Calculated properties

r2SCAN gives scheelite-type BaWO4 (I41/a) a self-trapped hole level depth of 2.28 eV and a self-trapping energy for holes of 0.597 eV.
r2SCAN predicts that CdKB3O6 (C2/c) has a theoretical energy band gap of 4.4 eV.
HSE06 predicts that Ti4Ca3SrO12 (Pm) has a theoretical energy gap including spin-orbit interaction of 3.90 eV, a density of 4.34 g/cc and a decomposition energy ΔE_d (compound minus competing phases) of 10 meV atom⁻¹.
r2SCAN predicts that Sr3SbBO3 (P63/mmc) has a formation energy of -2.6 eV/atom.
r2SCAN gives the Co_i defect in Zn2HgO3 (Fdd2) a binding energy E_b of one inserted Co atom of -0.60 eV, a partial atomic volume of a single added Co atom of 15.8 Å3 and a change in the cell's net magnetic moment due to a single cobalt interstitial of 2.78 Bohr magnetons.
r2SCAN predicts that Bi6PuO12 (R-3) has a formation energy of -1.6 eV/atom.
r2SCAN predicts that LiLuW2O8 (P2/c) has a theoretical energy band gap of 4.0 eV.
r2SCAN gives monoclinic GaInO3 (C2/m) a formation energy of -2.0 eV/atom.